First-principles data

Task: estimate the isotropic Eliashberg theory in r²SCAN result for InZr4N3 in P63/mmc, no. 194.
Answer: superconducting critical temperature Tc from the isotropic Eliashberg equations 0.2 K

Q: What does isotropic Eliashberg theory in PBEsol give for Sc8C2N3 in C2/m, no. 12?
A: The superconducting critical temperature Tc from the isotropic Eliashberg equations is 3.4 K.

Q: What does Eliashberg theory (on r²SCAN's linear response, with PBEsol's spin-orbit correction) give for Ta2V2CN in Cm (spin-orbit: if heavy)?
A: The superconducting critical temperature Tc from the isotropic Eliashberg equations is 0.7 K, the r2SCAN superconducting critical temperature from the anisotropic Eliashberg equations with any spin–orbit coupling (SOC) correction applied is 1.0 K, the electron-phonon coupling constant λ is 0.42, the r2SCAN logarithmically averaged phonon energy ħω_log, with the spin-orbit coupling correction if any is 26.4 meV, the electronic heat capacity coefficient calculated with r2SCAN, after any correction for spin-orbit interaction is 11.06 mJ/(mol K²) and the r2SCAN London penetration depth λL in the clean limit, including any SOC correction is 54 nm.

Q: What does isotropic Eliashberg theory in PBEsol give for Y3Pd2 in R-3, no. 148?
A: The superconducting critical temperature Tc from the isotropic Eliashberg equations is 1.8 K.

Task: estimate the isotropic Eliashberg theory in r²SCAN result for La2Ni3ZnSi4 in P-4m2, no. 115 (spin-orbit: if heavy).
Answer: superconducting critical temperature Tc from the isotropic Eliashberg equations 0.1 K

Task: estimate the isotropic Eliashberg theory in r²SCAN result for CaMg4Cu2 in P42/mnm, no. 136.
Answer: superconducting critical temperature Tc from the isotropic Eliashberg equations 0.0 K

Task: estimate the isotropic Eliashberg theory in r²SCAN result for Ca2Pd3 in R-3m, no. 166 (spin-orbit: if heavy).
Answer: superconducting critical temperature Tc from the isotropic Eliashberg equations 0.0 K

Task: estimate the isotropic Eliashberg theory in r²SCAN result for Rh3Zn4 in R-3, no. 148.
Answer: superconducting critical temperature Tc from the isotropic Eliashberg equations 0.0 K

Task: estimate the isotropic Eliashberg theory in r²SCAN result for Zr2BN in Cmcm, no. 63.
Answer: superconducting critical temperature Tc from the isotropic Eliashberg equations 0.9 K

Task: estimate the isotropic Eliashberg theory in r²SCAN result for Ca2ScO3 in Immm.
Answer: superconducting critical temperature Tc from the isotropic Eliashberg equations 0.2 K

Task: estimate the isotropic Eliashberg theory in r²SCAN result for LaYIn6 in P4/mmm, no. 123.
Answer: superconducting critical temperature Tc from the isotropic Eliashberg equations 0.8 K

Q: What does isotropic Eliashberg theory in r²SCAN give for praseodymium monosilicide (PrSi) in Pnma, no. 62?
A: The superconducting critical temperature Tc from the isotropic Eliashberg equations is 0.3 K.

Q: What does isotropic Eliashberg theory in r²SCAN give for CaGaN in P4/nmm, no. 129?
A: The superconducting critical temperature Tc from the isotropic Eliashberg equations is 0.0 K.

Task: estimate the isotropic Eliashberg theory in r²SCAN result for Zr3GeO in Cmcm, no. 63.
Answer: superconducting critical temperature Tc from the isotropic Eliashberg equations 0.1 K

Q: What does isotropic Eliashberg theory in r²SCAN give for ScTi4N5 in R-3m, no. 166 (spin-orbit: if heavy)?
A: The superconducting critical temperature Tc from the isotropic Eliashberg equations is 8.5 K.

Q: What does isotropic Eliashberg theory in r²SCAN give for NiPdSi2 in P21/m, no. 11?
A: The superconducting critical temperature Tc from the isotropic Eliashberg equations is 0.0 K.

Q: What does Eliashberg theory (on r²SCAN's linear response, with PBEsol's spin-orbit correction) give for Zr2Ta2C3 in C2/m, no. 12 (spin-orbit: if heavy)?
A: The superconducting critical temperature Tc from the isotropic Eliashberg equations is 0.7 K, the r2SCAN superconducting critical temperature from the anisotropic Eliashberg equations with any spin–orbit coupling (SOC) correction applied is 1.4 K, the electron-phonon coupling constant λ is 0.42, the r2SCAN logarithmically averaged phonon energy ħω_log, with the spin-orbit coupling correction if any is 30.1 meV, the electronic heat capacity coefficient calculated with r2SCAN, after any correction for spin-orbit interaction is 7.16 mJ/(mol K²) and the r2SCAN London penetration depth λL in the clean limit, including any SOC correction is 72 nm.

Q: What does isotropic Eliashberg theory in r²SCAN give for Sr3Ni2Cu4P6 in Immm, no. 71?
A: The superconducting critical temperature Tc from the isotropic Eliashberg equations is 0.0 K.

Task: estimate the isotropic Eliashberg theory in PBEsol result for Y3As2Se in Immm, no. 71.
Answer: superconducting critical temperature Tc from the isotropic Eliashberg equations 0.0 K

Q: What does Eliashberg theory (on r²SCAN's linear response, with PBEsol's spin-orbit correction) give for Hf2TaSi2 in P4/mbm (spin-orbit: if heavy)?
A: The superconducting critical temperature Tc from the isotropic Eliashberg equations is 0.0 K, the r2SCAN superconducting critical temperature from the anisotropic Eliashberg equations with any spin–orbit coupling (SOC) correction applied is 0.0 K, the electron-phonon coupling constant λ is 0.18, the r2SCAN logarithmically averaged phonon energy ħω_log, with the spin-orbit coupling correction if any is 18.9 meV, the electronic heat capacity coefficient calculated with r2SCAN, after any correction for spin-orbit interaction is 4.46 mJ/(mol K²) and the product λ⟨ω²⟩ of EPC constant and mean square phonon frequency in r2SCAN, with any SOC correction is 111 meV².

Task: estimate the isotropic Eliashberg theory in r²SCAN result for Ti4ON in Fdd2, no. 43 (spin-orbit: if heavy).
Answer: superconducting critical temperature Tc from the isotropic Eliashberg equations 0.7 K

Task: estimate the isotropic Eliashberg theory in r²SCAN result for Y2CuS in Cmcm, no. 63.
Answer: superconducting critical temperature Tc from the isotropic Eliashberg equations 0.0 K

Q: What does Eliashberg theory (on r²SCAN's linear response, with PBEsol's spin-orbit correction) give for Sc5Si2Te in Cmcm (spin-orbit: if heavy)?
A: The superconducting critical temperature Tc from the isotropic Eliashberg equations is 0.0 K, the r2SCAN superconducting critical temperature from the anisotropic Eliashberg equations with any spin–orbit coupling (SOC) correction applied is 0.1 K, the electron-phonon coupling constant λ is 0.35, the r2SCAN logarithmically averaged phonon energy ħω_log, with the spin-orbit coupling correction if any is 19.2 meV, the electronic heat capacity coefficient calculated with r2SCAN, after any correction for spin-orbit interaction is 18.92 mJ/(mol K²) and the product λ⟨ω²⟩ of EPC constant and mean square phonon frequency in r2SCAN, with any SOC correction is 177 meV².

Q: What does isotropic Eliashberg theory in r²SCAN give for Ca3MgAl8 in R3m?
A: The superconducting critical temperature Tc from the isotropic Eliashberg equations is 0.7 K.